Computed values

r2SCAN (on a learned potential's structures, which DFT didn't relax again where its forces were small, with any size correction from that potential's own relaxations) run on fergusonite PrNbO4 finished: migration barrier for interstitial H in all three directions = 0.76 eV
r2SCAN+rVV10 run on HgBeTe2 in I-42d, tetragonal finished: shear modulus = 23 GPa, Young's modulus = 61 GPa
r²SCAN run on HfZrPd2Au4(010) slab in P2/c, monoclinic finished: work function = 4.53 eV
r²SCAN run on PbCe2ThGe4O16 in C222, orthorhombic finished: shear modulus = 56 GPa, Young's modulus = 150 GPa